First-principles data

As2S3 (P2_1/m) (on the lattice of Sb2S3) was studied in rev-vdW-DF2, where its spectral reflectance at 589 nm equals 52.57 %, its refractive index at a wavelength of 589 nm equals 3.570, its optical extinction coefficient at a wavelength of 589 nm equals 3.037, its refractive index at a wavelength of 193 nm equals 1.099 and its optical extinction coefficient at a wavelength of 193 nm equals 1.526. When unstrained As2S3 (amorphous, glass) is measured, the refractive index is 2.46 (at 1150 nm). CoAu4Cu5 (P3m1) was studied in DFT (PBEsol), where its spectral reflectance at 589 nm equals 69.05 %, its optical extinction coefficient at a wavelength of 589 nm equals 3.696 and its optical extinction coefficient at a wavelength of 193 nm equals 1.471. covellite CuS (P6_3/mmc) was studied in OFR2, where its spectral reflectance at 589 nm equals 20.67 %, its refractive index at a wavelength of 589 nm equals 2.538, its optical extinction coefficient at a wavelength of 589 nm equals 0.529, its refractive index at a wavelength of 193 nm equals 2.102 and its optical extinction coefficient at a wavelength of 193 nm equals 1.475. Within DFT (r2SCAN), IrGe (Pnma) is found to have a spectral reflectance at 589 nm of 44.70 %, a refractive index at a wavelength of 589 nm of 3.353, an optical extinction coefficient at a wavelength of 589 nm of 2.303, a refractive index at a wavelength of 193 nm of 2.425 and an optical extinction coefficient at a wavelength of 193 nm of 2.561.